DFT results

At the PBEsol level, a single Ru adatom on Co-substituted Ta(110) (Co in 1/4 of the top layer) (remark: the added element's arrangement is assumed) shows a shortest adatom–Ta bond length at the saddle point of the hop with the lowest activation energy of 2.33 Å, a Δz from the clean surface's topmost atom, at the saddle point of the hop with the lowest activation energy of 1.79 Å, a Bader partial charge at the lowest-barrier hop's transition state of -0.69 e and an absolute Hirshfeld spin moment of the adatom at the saddle point of the easiest hop of 0.00 μ_B.